Computed values

| crystal | symmetry | system | method | remark | theoretical direct band gap [eV] | measured |
|---|---|---|---|---|---|---|
| rhombohedral Hg₂Mg₅S₄Se₃ | R3m | +4.5% biaxial strain in the (11-20) plane | BLYP | - | 0.184 | - |
| Pb2ZrSnO6 | Pmm2 | +2% biaxial strain in the (001) plane, other dimensions held | evGW@r2SCAN | - | 4.044 | - |
| rhombohedral Ca₅Ni₂S₁₂Sr₃ | R32 | -2.4% biaxial strain in the (11-20) plane, other dimensions held | r2SCAN meta-GGA | - | 0.439 | - |
| alpha-KrF2 | I4/mmm | at 1 GPa | r2SCAN+rVV10 | - | 3.433 | - |
| trigonal Al₅As₄InP₂ | P3m1 | +1% uniaxial strain along [1-100] | GW (G₀W₀@PBE) | - | 1.981 | - |
| trigonal Cd₃S₃TeZn | P3m1 | at 2 GPa | r2SCAN meta-GGA | - | 0.202 | - |
| monoclinic AsFO₄Sn | C2/m | - | HSE06 hybrid DFT | - | 4.266 | - |
| orthorhombic BaBi₄CaMg₄ | Cmme | - | HSE06 hybrid DFT | - | 0.566 | - |
| tetragonal Ca₄SSb₂ | I4̄2d | +1% biaxial strain in the (001) plane, other dimensions held | HSE12s | - | 1.750 | - |
| triclinic C₄H₈N₂O₂Se | P1̄ | -1.5% uniaxial strain along [010] | r2SCAN+D3(BJ) | - | 2.664 | - |
| Ba3V2O8 | R-3m | - | HSE06 hybrid DFT | - | 5.622 | optical gap 4.0 eV (rhombohedral, fundamental absorption boundary, optical absorption) |
| orthorhombic F₇GaRbSc | Amm2 | -2.4% uniaxial strain along [001] | r2SCAN meta-GGA | - | 5.929 | - |
| triclinic C₈H₉NOTe | P1̄ | at 1.5 GPa | B1WC | - | 3.458 | - |
| monoclinic gold(III) chloride | P2₁/c | at 8 GPa | r2SCAN+D3(BJ) | - | 1.332 | - |
| Sr4Ga6O12S | I-43m | +0.75% biaxial strain in the (001) plane | HSE06 hybrid DFT | - | 3.780 | - |
| argyrodite BrLi₆O₅P | - | - | HSE06 hybrid DFT | - | 7.047 | - |
| Mg3CdHgSeTe4 | Cm | - | DFT (PBEsol) | - | 1.019 | - |
| triclinic Al₂Cu₂SSe₂Te | P1 | - | r2SCAN0 | - | 3.091 | - |
| BaNiCl6 | R-3m | - | WC | doubtful: the gap is so narrow that the bands may be crossed or inverted | 0.061 | - |
| tetragonal CoH₅Sr₂ | I4mm | - | PBE0 | - | 1.777 | - |
| CdMgS2 | I-42d | on the lattice of PbMgS2 | WC | - | 1.427 | - |
| SrRu2S6 | P-31m | - | LAK | - | 0.902 | - |
| cubic F₆NNaRb₂ | Fm3̄m | - | r2SCAN meta-GGA | - | 3.291 | - |
| cubic Ge₂O₆PbSr | Fm3̄m | - | rSCAN | - | 0.774 | - |